{"compound": "a bilayer of WSSe (S-W-Se from the bottom) on WSSe (Se-W-S from the bottom) in AbA BcB stacking", "system": "under a vertical pressure of 2 GPa, sites lettered from the bottom, anions in capitals", "method": "HSE06 on r²SCAN+rVV10 geometries", "remark": "not checked against measurements", "valence band splitting at the K point (top two bands) [meV]": 96, "difference in mean electrostatic potential at the atomic sites (upper layer minus lower) [mV]": -87.4}
{"compound": "a bilayer of MoSSe (S-Mo-Se from the bottom) on MoSSe (Se-Mo-S from the bottom) in AbA BcB stacking", "system": "under a vertical pressure of 1 GPa, sites lettered from the bottom, anions in capitals", "method": "HSE06 on r²SCAN+rVV10 geometries", "remark": "not checked against measurements", "valence band splitting at the K point (top two bands) [meV]": 80, "difference in mean electrostatic potential at the atomic sites (upper layer minus lower) [mV]": -75.0}